Formula & System & Functional & Remark & Harmonic ν(O-H) [cm⁻¹] & Interatomic distance of the O–H bond [Å] & Bader charge of the hydrogen atom [e] \\
\hline
a-Ga-Sn-Zn-O (Ga:Sn:Zn = 1:2:4) containing an H_i defect & charge state -1, H forms a hydroxyl on an O with two Zn neighbours (2.08, 2.12 Å) and one Sn (2.16 Å), nearest other O 1.62 Å from H & r2SCAN & a learned potential made the glass; this method's wavenumbers just missed their lab check & 3027 & 0.999 & 0.62 \\
a-In-Sn-O (In:Sn = 1:1) containing an H_i defect & OH species in charge state -1, O–Sn bond length 2.17 Å, O–In bond length 2.26 Å, nonbonded H···O 1.71 Å to the next O & r2SCAN & a learned potential made the glass; this method's wavenumbers just missed their lab check & 3318 & 0.983 & 0.60 \\
a-In-Y-O (In:Y = 5:1) containing an H_i defect & charge state +1, H forms a hydroxyl on an O with two In neighbours (2.20, 2.30 Å) and one Y (2.47 Å), nearest other O 1.77 Å from H & r2SCAN & a learned potential made the glass; this method's wavenumbers just missed their lab check & 3203 & 0.991 & 0.59 \\